DFT results

Crystal & Space group & Case & Functional & Remark & Result & measured \\
\hline
KAlO2 & Fd-3m & - & r2SCAN+rVV10 & - & bulk modulus 101 GPa & - \\
ZrSnO4 & Cmmm & - & r2SCAN0 & - & calculated VBM–CBM gap 5.24 eV & - \\
alpha-hafnium oxyphosphate(10-1) surface & - & - & r2SCAN+rVV10 & - & IP 7.22 eV & - \\
Tl4HgI6 & P4/mnc & - & r2SCAN+rVV10 & - & net magnetic moment μ 0.00 μB/atom & - \\
ruthenium diselenide & Pa-3, cubic & - & r2SCAN meta-GGA & - & heat of formation -0.52 eV per atom & formation enthalpy -38.6 kcal/mol (298 K) \\
CuGe2As3(010) surface & Cc, monoclinic & - & r2SCAN+rVV10 & - & work function 4.79 eV & - \\
double perovskite MoMgBa2O6 & - & - & r2SCAN meta-GGA & - & volume per atom 13.3 Å3/atom & - \\
MnCd3Te4 & Pmm2, orthorhombic & - & r2SCAN+rVV10 & - & modulus of rigidity 13 GPa; Young modulus 36 GPa & - \\
SnTi2O6 & P-31m, trigonal & - & r2SCAN+rVV10 & - & heat of formation -2.87 eV per atom & - \\
Al5Sc3O12 & Ia-3d, cubic & - & DD-RSH-CAM & - & calculated DD-RSH-CAM Eg(min. direct) − Eg(fundamental) 0.04 eV & - \\
Al3Ni4Si & Im-3m, cubic & - & r2SCAN meta-GGA & - & volume per atom 11.4 Å3/atom & - \\
ordered ZnGe0.5Si0.5P2 & I-4, tetragonal & antimony substituting for silicon & r2SCAN, against HSE06's band edges & - & donor depth below Ec 0.23 eV; deepest defect level measured from the nearest band edge 0.23 eV & - \\
Ag3BiSe4 & P21/c & - & r2SCAN+rVV10 & - & calculated smallest direct band-gap energy Eg,dir 0.46 eV & - \\
LiGeSbTe3 & P3m1, trigonal & - & r2SCAN+rVV10 & - & modulus of rigidity 22 GPa; Young modulus 56 GPa & - \\
VHf2Te2 & I4/mmm, tetragonal & - & r2SCAN+rVV10 & - & mass density 9.38 g/cm3; energy above the lowest-energy combination of other phases 37 meV atom⁻¹; E_coh 5.28 eV per atom; electronic DOS g(EF) 0.46 per eV per atom & - \\
HgGd3C & Pm-3m, cubic & - & r2SCAN meta-GGA & - & net magnetic moment μ 4.49 μB/atom & - \\
Pd3Pt2Sb & Cmmm & (010) surface & r2SCAN meta-GGA & - & surface energy 1.31 J m⁻² & - \\
Nb3Sr2Li2O10(100) surface & I4/mmm, tetragonal & - & r2SCAN+rVV10 & - & surface energy 1.21 J m⁻² & - \\
Zr5SiSb3 & P63/mcm, hexagonal & - & r2SCAN meta-GGA & - & modulus of rigidity 74 GPa; Young modulus 185 GPa & - \\
InRbTe2(110) surface & I4/mcm, tetragonal & - & r2SCAN+rVV10 & may be polar & surface energy 0.76 J m⁻² & - \\
eta2-AlCu(010) surface & - & - & RPBE & - & O adsorption energy (RPBE) -1.47 eV; RPBE-calculated adsorption energy E_ads for OH -1.30 eV; ΔE_O* − ΔE_OH* from RPBE -0.17 eV & - \\
LaMn4Si2 & Cmmm & - & r2SCAN meta-GGA & - & elongation of the equilibrium crystal habit 1; flatness of the equilibrium crystal shape 1.084; Wulff-averaged surface energy 1.39 J m⁻²; formation energy of a 5 nm nanoparticle -0.216 eV per atom; Wulff shape sphericity Ψ 0.96 & - \\
Ba2MgAs2 & Ibam & (010) surface & r2SCAN meta-GGA & - & surface energy 0.42 J m⁻² & - \\
GaNi6Si & Fm-3m, cubic & - & r2SCAN meta-GGA & - & calculated VBM–CBM gap 0.00 eV & - \\
ordered Ba1.5Ca0.5SnO3 & P-3m1, trigonal & - & r2SCAN meta-GGA & - & heat of formation -2.54 eV per atom & - \\
ScMoGe & I4/mmm & (001) surface, slab: large & r2SCAN meta-GGA & - & H2O adsorption energy (r2SCAN) -0.83 eV; NH3 adsorption energy (r2SCAN) -0.95 eV; H2O adsorption energy minus NH3 adsorption energy with the r2SCAN meta-GGA functional 0.126 eV & - \\
LuBi2O4Cl & P4/mmm & - & G₀W₀@r2SCAN & - & calculated G₀W₀ gap 3.02 eV & - \\
In2Y5O & Pnma, orthorhombic & - & r2SCAN+rVV10 & - & elongation of the equilibrium crystal habit 1.04; flatness of the equilibrium crystal shape 1.047; area fraction of the dominant facet family in the Wulff shape 16 %; Wulff-averaged surface energy 1.16 J m⁻²; formation energy of a 5 nm nanoparticle -0.883 eV per atom; Wulff shape sphericity Ψ 0.96 & - \\
SnAu2Sc2(201) surface & P4/mbm, tetragonal & - & r2SCAN+rVV10 & - & surface energy 1.34 J m⁻² & - \\
VBa2O4 & P21/c, monoclinic & - & r2SCAN+U+rVV10 & the magnetic order is undecided & net magnetic moment μ 0.14 μB/atom & - \\
AlLaCaO4 & Cmcm, orthorhombic & - & HSE06 hybrid DFT & - & volume per atom 12.0 Å3/atom & - \\
W8ScBa7O32 & P1, triclinic & - & DFT (PBEsol) & - & bulk modulus 59 GPa & - \\